formula, system, theory, remark, "minimum migration barrier over directions, relative to the bulk value [eV]", "migration barrier in the easiest direction minus the bulk's, plus the segregation energy [eV]"
diffusion of the Ti self-interstitial along the coincidence interface of C54 TiSi2(001) with Si-terminated 3C-SiC(111), "surface cells 3:7, twist θ = 10.7°, ε(SiC) = 1.6% and 1%, a < b < c", PBEsol, the same calculation in r2SCAN missed its lab check; an idealized interface; a path might leave an antisite behind, 1.39, -0.74
diffusion of the interstitial C along the Σ3 (112)[1-10] symmetric tilt grain boundary in fluorite CoSi2, -, RPBE, "not checked against measurements; some host atoms leave their sites in the lowest form; the defect's lowest form includes an antisite, and might come apart", -0.23, -0.98